Computed values

With BEEF-vdW, we obtain for Sn(P) in MgZnSi2P4 (space group I-4) (substituted fraction x = 1/16) a total magnetic moment per cell of 0.999 Bohr magnetons and a maximum site-projected spin moment of 0.272 Bohr magnetons. With mBEEF, we obtain for Ta2NbP (space group Cmcm) a theoretical Eg of 0.00 eV. With GGA-PBEsol, we obtain for S(Cl) (next to 1 Mg and 2 Mn) in a sheet of Mg2MnCl6 (substituted fraction x = 1/18) a ΔE_sub of 1.71 eV. With HISS+SOC, we obtain for In3GaSb4 (space group Amm2) a cell volume per atom of 34.6 Å3/atom. With HSE, we obtain for Cu(Ti) in TiRh3 (space group Pm-3m) (substituted fraction x = 1/8) (remark: doubtful: it includes the strain energy of another functional's geometry) a ΔE_sub of 3.66 eV. Calculations on the Ba5Sr4(100) surface (space group I4/mmm) (7.2-Å-thick slab) with PET-MAD-S 1.6 (machine-learned potential) yield a surface energy per unit area of 0.34 J m-2. Calculations on Hf(Zr) in Zr4NbC4 (space group I4/m) (substituted fraction x = 1/16) with r2SCAN+SOC (remark: doubtful: it includes the strain energy of another functional's geometry) yield a ΔE_sub of -0.08 eV. With PBE0, we obtain for N(O) (site 4 of 4) in RbSO4F (space group P-1) (substituted fraction x = 1/16) (remark: doubtful) a theoretical maximum bandgap in the neighbourhood of the Fermi energy of 4.796 eV. With LDA+U, we obtain for Nb(U) in Na4UO5 (space group I4/m) (substituted fraction x = 1/4) a total magnetic moment per cell of 0.981 Bohr magnetons and a maximum site-projected spin moment of 0.162 Bohr magnetons. Calculations on the Fe4Pt2Pd3(100) surface (space group C2/m) (12.0-Å-thick slab) with GGA-PBEsol yield a workfunction of 4.65 eV. With PBEsol+DMFT, we obtain for CrCoPt2 (space group P4/mmm) a long-time d-shell moment in the paramagnet (maximum over sites) of 3.276 Bohr magnetons and a largest instantaneous d-shell magnetic moment of 3.596 Bohr magnetons. With r2SCAN+rVV10, we obtain for Ge(Bi) in Mg3Rh3Bi (space group R-3m) (substituted fraction x = 1/4) (remark: doubtful: it includes the strain energy of another functional's geometry) a ΔE_sub of -1.09 eV.